compound & space group & system & functional & remark & orbital contribution to the transverse MR ratio (3-axis avg., B·λ = 100 T·nm) [%] & orbital contribution to the transverse MR ratio (3-axis avg., B·λ = 1000 T·nm) [%] & orbital LMR at B × MFP = 100 T nm (mean of three axes) [%] & orbital LMR at B × MFP = 1000 T nm (mean of three axes) [%] \\
\hline
BaAg & Pnma, no. 62 & r2SCAN structure, axes b < c < a & r2SCAN + Boltzmann transport with a constant mean free path & not checked against measurements & 2.8 & 84 & 1.7 & 33 \\
T′-La2PdO4 & I4/mmm, no. 139 & r2SCAN structure & LAK + Boltzmann transport with a constant mean free path & not checked against measurements; it has a gap, or nearly one, in some functional, so may be no metal & 1.4 & 41 & 0.99 & 9.3 \\
lanthanum ditelluride & Pma2, no. 28 & r2SCAN structure, axes b < a < c & HSE06 + Boltzmann transport with a constant mean free path & not checked against measurements; without dispersion, so weakly bound layers or chains may lie too far apart; its Fermi surface is small, so slight doping could change this greatly & 8.4 & 230 & 0.068 & 0.76 \\
Pd13Tl9 & P-3m1, no. 164 & r2SCAN structure & PBEsol + Boltzmann transport with a constant mean free path & not checked against measurements & 6.7 & 95 & 3.6 & 37 \\